First-principles data

DFT (r2SCAN) gives titanium-site hafnium in Ti2InN MAX phase (1 in 16) a lattice constant a of 3.082 Å, a lattice constant c of 14.08 Å, a mean distance from the doped site to its 3 nearest neighbours of 2.182 Å and a change in volume per atom of 1.183 %.

hybrid DFT (HSE06) gives oxygen-site arsenic (3-fold site) in monoclinic HfO2 (1 in 16) a lattice constant a of 5.219 Å, a lattice constant b of 5.321 Å, a lattice constant c of 5.241 Å, a mean distance from the doped site to its 3 nearest neighbours of 2.554 Å and a change in volume per atom of 3.239 %.

hybrid DFT (HSE06) predicts that In3AlSb4 (P3m1) has a lattice constant a of 4.550 Å, a lattice constant c of 14.97 Å, a density of 5.309 g/cm³, a mean distance to the nearest neighbour of 2.769 Å and a shortest distance between two atoms of 2.681 Å.

DFT (r2SCAN) gives Fe7Co5Ni2 (P4/mmm) (remark: doubtful) a lattice constant a of 2.834 Å and a lattice constant c of 19.96 Å.

DFT (r2SCAN) predicts that Sn2Ge3STe4 (Cm) has a lattice constant a of 7.733 Å, a lattice constant b of 20.83 Å and a lattice constant c of 4.569 Å.

DFT (r2SCAN) predicts that germanium-site bismuth in stannite Cu2HgGeS4 (1 in 4) has a lattice constant a of 5.540 Å, a lattice constant c of 10.73 Å, a mean distance from the doped site to its 4 nearest neighbours of 2.615 Å and a change in volume per atom of 3.421 %.

DFT-PBEsol gives hafnium-site titanium (next to 3 Al, 12 Mn and 1 Nb) in Hf2NbMn8Al (P3m1) (1 in 6) a lattice constant a of 4.744 Å, a lattice constant c of 7.845 Å, a mean distance from the doped site to its 16 nearest neighbours of 2.784 Å and a change in volume per atom of -0.871 %.

hybrid DFT (HSE06) predicts that manganese-site cadmium in KMnF3 (Pnma) (1 in 8) (remark: not the ground state) has a lattice constant a of 5.966 Å, a lattice constant b of 8.459 Å, a lattice constant c of 5.976 Å, a mean distance from the doped site to its 6 nearest neighbours of 2.211 Å and a change in volume per atom of 1.393 %.